First-principles data

elementary step Co(CO)₃(NO)* → Co(CO)₂(NO)* + CO* over the Si termination of CoSi₂(111) in the presence of preadsorbed hydrogen (8.1 atoms/nm²), lateral cell area: 1.12 nm² by rev-vdW-DF2 (remark: this method missed its lab check on clean surfaces' barriers; the layer rearranges into a lower form than its reference; counts from the reactant's rearranged layer; the top may be too high, as its layer is in a higher form than the reactant's) => transition-state energy relative to the adsorbed reactant 0.62 eV
tetragonal GaAlSb₂ [P-4m2], Taᵢ, ordered alloy, at the chemical-potential limit that minimizes the defect formation energy, μ_Ta = -0.41 eV referenced to the element by r2SCAN+rVV10 with HSE06 band edges (remark: a lower state may be missing; not checked against measurements) => defect formation energy of the +3 charge state for EF at the valence band edge 2.94 eV, defect formation energy of the +2 charge state for EF at the valence band edge 2.59 eV, defect formation energy of the +1 charge state for EF at the valence band edge 3.07 eV, defect formation energy of the 0 charge state for EF at the valence band edge 3.87 eV, defect formation energy of the -1 charge state for EF at the valence band edge 5.05 eV, formation energy ΔEf with the Fermi level at the center of the bandgap 3.62 eV
In-Ga-Zn oxide (amorphous, 5:1:6 metal atomic ratio), Zn atom (bonded to 4 O; 3.36 Å from the defect) at an O vacancy with one H 2.0 Å away (charge -1; as H on metal; the missing O was bonded to 1 In, 1 Ga and 1 Zn; the metals nearest to the vacant site are Zn at 1.6 Å, Ga at 1.7 Å, In at 2.3 Å, Zn at 3.4 Å and In at 3.4 Å) by HSE06 on r2SCAN geometries (remark: such values missed their lab check; a learned potential made the glass; it may ionize in a larger cell; metals trap two of the electrons, and in HSE06 such forms are almost never as stable as charge +1) => ⁶⁷Zn quadrupolar coupling constant C_Q 41.4 MHz
2×1-reconstructed (100) face of silicon with each row consisting of identically oriented NH₂–Si–Si–H dimers, band of the antisymmetric C-H stretch of CH3 bonded to N (the higher in wavenumber of 2 such; 3 modes per cell) at the reacting site after the step N-H* + Hf(NEtMe)4 → N-Hf(NEtMe)3* + HNEtMe, A_cell = 1.2 nm² by r2SCAN+rVV10 (remark: the product may have lower forms) => intensity-weighted centroid of the harmonic frequencies 3058 cm-1, anharmonic frequency (Morse estimate) 2923 cm-1, harmonic frequency with H replaced by D 2259 cm-1